First-principles data

With r2SCAN, we obtain for K2GdIrO6 (potassium gadolinium iridium oxide) (Fm-3m) a net spin moment of 0.50 μB/atom.
Calculations on BaPdNp2S4 (barium palladium neptunium sulfide) (Cmcm) with r2SCAN yield a net spin moment of 0.00 μB/atom.
Calculations on intermetallic Ni9CuSn2 (P4/mmm) with r2SCAN yield a net spin moment of 0.23 μB/atom.
With r²SCAN+rVV10, we obtain for RbAgTcCl6 (rubidium silver technetium chloride) (P-31c) a net spin moment of 0.00 μB/atom.
With r2SCAN, we obtain for Sc4CoTe (P21/m) a net spin moment of 0.00 μB/atom.
Calculations on KCoCl3 (P63/mmc) with r²SCAN+U yield a net spin moment of 0.00 μB/atom.
Calculations on intermetallic Ni3Pd5 (P4/mmm) with r2SCAN yield a net spin moment of 0.55 μB/atom.
Calculations on YScCr2O8 (yttrium scandium chromium oxide) (F222) with r²SCAN+U yield a net spin moment of 0.17 μB/atom.
Calculations on intermetallic Hf4FeCo3 (I4/mmm) with r2SCAN yield a net spin moment of 0.39 μB/atom.
With r2SCAN, we obtain for Cr2FeZnN (chromium iron zinc nitride) (P4/mmm) a net spin moment of 0.00 μB/atom.
Calculations on K5V3Cl12 (potassium vanadium chloride) (P-62m) with r²SCAN+U+rVV10 yield a net spin moment of 0.40 μB/atom.
Calculations on SrIrF6 (strontium iridium fluoride) (C2/m) with r2SCAN yield a net spin moment of 0.12 μB/atom.
With r2SCAN, we obtain for intermetallic La4Co2Ni5 (P2/m) a net spin moment of 0.00 μB/atom.
With r2SCAN, we obtain for intermetallic MnRu2Ir5 (I4/mmm) a net spin moment of 0.31 μB/atom.
With r2SCAN, we obtain for VNi9Zn2 (P4/mmm) a net spin moment of 0.20 μB/atom.
With r2SCAN, we obtain for NaYNiH6 (sodium yttrium nickel hydride) (F-43m) a net spin moment of 0.00 μB/atom.